Simulation summary

Formula, Space group, Method, Calculated smallest valence-to-conduction band separation at the same k-point [eV]
BiBr2Cl, C2/m, HSE06, 3.74
SrGeSeS, P21, HSE06, 1.91
Sn3PbTe4, Pm-3m, HSE06, 0.28
K4SCl2, R-3m, HSE06, 3.75
Na2AuP, Cmcm, HSE06, 0.83
GaMgCl3, R-3, HSE06, 4.51
In2O2ICl, Pmm2, HSE06, 2.05
Sb2AsS2, C2/m, HSE06, 0.88